DFT results

Within DFT-r2SCAN, the (201) surface of LaNi2As2 (Pnma) (no spin) (remark: perhaps lowered by a distortion) is found to have a surface energy per unit area of 1.08 J/m². Within band alignment (HSE06, as a correction to r²SCAN), the (010) Ca2DyTaO6 surface (Pc, #7) (against: GaAs) (remark: 4f levels left out) is found to have a conduction-band discontinuity ΔEC with respect to GaAs (HSE06 hybrid functional) of 2.87 eV, a valence-band discontinuity ΔEv seen by holes from GaAs (HSE06 hybrid functional) of 1.89 eV and a lower of the electron and hole barriers from GaAs (HSE06, most stable facet) of 1.89 eV.